Computed values

At the hybrid DFT (HSE06) level, a substitutional Bi impurity at the Sb site in Zn₃SbI₃ in Pm, no. 6 (1 of 4 replaced) (remark: doubtful: it includes the strain energy of another functional's geometry) shows a substitution energy of 0.52 eV.
At the r2SCAN+rVV10 level, a substitutional Pt impurity at the Zn site in wurtzite zinc monoxide in P6₃mc, no. 186 (1 of 18 replaced) shows a substitution energy of 5.37 eV.
According to DFT-PBEsol, a substitutional Al impurity at the Zn site (site 3 of 3) in Ca₂Zn₄Ga₃Si in P4̄m2, no. 115 (1 of 12 replaced) has a substitution energy of 0.13 eV.
According to hybrid DFT (HSE06), a substitutional C impurity at the O site in LaSnO in P4/nmm, no. 129 (1 of 8 replaced) has a substitution energy of 8.39 eV.
According to r2SCAN+D3(BJ)-ATM, In substituting for Si in A15 Mo3Si in Pm-3n (1 in 8) has a substitution energy of 2.07 eV.
According to DFT-PBEsol, a substitutional Hg impurity at the Zn site in La₄Pt₃Zn in Pmm2, no. 25 (1 of 4 replaced) has a substitution energy of -0.38 eV.
At the hybrid DFT (HSE06) level, a substitutional In impurity at the Tl site (site 2 of 2) in AuTlSb in Pna2₁, no. 33 (1 of 8 replaced) shows a substitution energy of -0.09 eV.
According to DFT (r2SCAN), a substitutional Ta impurity at the Y site in YRuSn₃ in I4mm, no. 107 (1 of 5 replaced) has a substitution energy of 4.54 eV.
At the mBEEF level, Cu substituting for V in tetragonal LaVO4 in I41/amd (1 in 6) (remark: doubtful: it includes the strain energy of another functional's geometry) shows a substitution energy of 11.51 eV.
At the hybrid DFT (HSE06) level, a substitutional Bi impurity at the Sb site in RbGaSbH in P3m1, no. 156 (1 of 9 replaced) (remark: doubtful: it includes the strain energy of another functional's geometry) shows a substitution energy of 0.33 eV.
According to rSCAN, a substitutional S impurity at the Cr site in bichromate of potash in C2/c, no. 15 (1 of 8 replaced) (remark: doubtful: it includes the strain energy of another functional's geometry) has a substitution energy of 0.36 eV.
At the DFT (r2SCAN) level, a substitutional Co impurity at the Ni site (5-fold site) in SrNi₂Ga₂ in Cmme, no. 67 (1 of 12 replaced) shows a substitution energy of 0.86 eV.